Computed values

1. aqueous [Sc(C5H7O2)(OH)(H2O)3]⁺, octahedral, singlet, ligand bound by 2 carbonyl O; ligand, in any protonation state: acetylacetonate: B3LYP-D4/C-PCM with 12 explicit outer waters mean bond length from Sc to the ligand's carbonyl O 2.106 Å, mean bond length from Sc to hydroxide 1.990 Å, mean bond length from Sc to water 2.188 Å, number of hydrogen bonds donated to the outer waters 7, number of hydrogen bonds accepted from the outer waters 5